Simulation summary

Task: estimate the r2SCAN+rVV10 result for ordered CdSe0.5S0.5 (#122).
Answer: density 5.23 g/cm³, energy above competing phases 4 meV/atom and cohesive energy 2.86 eV/atom

Q: What does r2SCAN give for a neutral C vacancy in Zr2NbC3 (P-3m1) (C-rich)?
A: The formation energy is 0.64 eV.

Q: What does r2SCAN give for the (203) facet of Sc2TaN3 (#62)?
A: The work function is 2.12 eV.

Task: estimate the r2SCAN result for a neutral Sb vacancy in SrPtSb (P-6m2).
Answer: change of the net moment by a vacancy 0.00 μB

Task: estimate the r2SCAN result for the (210) facet of VMo4Si3 (#140).
Answer: surface energy 2.62 J/m²

Task: estimate the r2SCAN result for the (110) facet of ordered Sn0.5Ge0.5 (#216) (remark: on (110), nearest to Ge and Sn).
Answer: barrier to splitting gaseous H2O in r2SCAN 0.16 eV, barrier to splitting adsorbed H2O in r2SCAN 0.87 eV, transition-state energy for splitting H2O in r2SCAN 0.16 eV and energy of H2O's fragments side by side in r2SCAN -0.69 eV

Task: estimate the HSE06 result for monoclinic In2Ge2O7.
Answer: calculated least direct gap 3.83 eV and calculated band gap with spin-orbit coupling 3.82 eV
Experiment gives In2Ge2O7 (C2/m) a band gap of 4.43 eV.

Q: What does the study of a defect (r2SCAN+rVV10, along one configuration coordinate) give for a lithium atom occupying a zinc lattice site (Li(Zn)) in ordered Mg0.2Zn0.8Te (#156)?
A: The defect's Huang-Rhys factor is 19.7 and the room-temperature width of the acceptor's emission band is 0.40 eV.